DFT results

compound, symmetry, case, functional, modulus of rigidity (G) [GPa], modulus of elasticity [GPa], experiment
SrMg₆Al₂, P4/mmm, -, r2SCAN+rVV10, 25, 63, -
Y₁₁Pd₄Cd₉, Cmmm, -, r²SCAN, 30, 78, -
YFe3Al2, Cmmm, -, r²SCAN, 70, 171, -
ZrTiInN, P63mc, -, r²SCAN, 92, 229, -
Ag₂SnSe₃, Cc, -, r2SCAN+rVV10, 10, 26, -
Cu8Mg16PtIn7Se32, P1, -, r2SCAN+rVV10, 16, 44, -
ScIn, P4/mmm, -, r²SCAN, 39, 100, -
Pd₃Ge₄, R3̄m, -, r²SCAN, 30, 84, -
R-phase BiFeO₃, -, -, r2SCAN+rVV10, 43, 116, -
ScPtZn, Cmcm, -, r2SCAN+rVV10, 56, 148, -
Ba₂WO₅, Pnma, -, r2SCAN+rVV10, 52, 132, -
zinc-blende ZnS, F4̄3m, -, r2SCAN+rVV10, 35, 93, "shear modulus = 31.2 GPa (β), Young's modulus = 74.5 GPa (Cleartran grade)"
VCr2C2, Cmcm, -, PBEsol, 120, 319, -
clinohedrite (CaZnSiO₄·H₂O), -, -, PBEsol, 45, 117, -
GdCuSb₂, P4/nmm, -, r²SCAN, 31, 82, -
Zn₁₅Hf₁₆WO₄₈, P1, -, r²SCAN, 73, 195, -
KCaFe₄P₄, P4/mmm, -, r²SCAN, 42, 100, -
Sc4TlAl, P-6m2, -, r²SCAN, 42, 105, -
Ta₃Ge₂, P4/mbm, -, PBEsol, 96, 248, -
PtB, R3̄m, -, r2SCAN+D4, 68, 183, -
WCo₂B₄, Immm, -, r²SCAN, 202, 504, -
W₄Co₂C, Fd3̄m, -, r²SCAN, 160, 411, -
YCoC₂, Amm2, -, r²SCAN, 103, 258, -
Sc₄SeS₃, Cmmm, -, r²SCAN, 55, 140, -
Mg₄Ag₃Zn, R3̄m, -, r²SCAN, 31, 80, -
Dy4HgSe2, I4/mmm, -, r2SCAN+rVV10, 39, 99, -
ThZr₅N₅, C2/m, -, r²SCAN, 106, 271, -
MnAl₂, Immm, nonmagnetic calculation, r²SCAN, 93.6, 234, -
NiP, Pbca, -, r²SCAN, 79, 204, -
BaNb₄O₆, P4/mmm, -, r²SCAN, 121, 303, -
Pb₃Bi₂Po₂S₄, R3̄m, -, r2SCAN+rVV10, 24, 60, -
RbTlHfSe₃, P2₁/m, -, r2SCAN+rVV10, 16, 39, -